* Sn2Si3C4Ge (space group Cm), neutral germanium-on-carbon antisite defect (site 3 of 4), 30-atom cell, from the pure elements: PET-OMat-S (machine-learned potential) defect formation energy 0.1 eV
* Mo2WTaSe8 (space group Pmm2), neutral molybdenum-site vacancy (site 2 of 2), 24-atom cell, from the pure elements: rVV10 (remark: doubtful: it includes the strain energy of another functional's geometry) defect formation energy 4.4 eV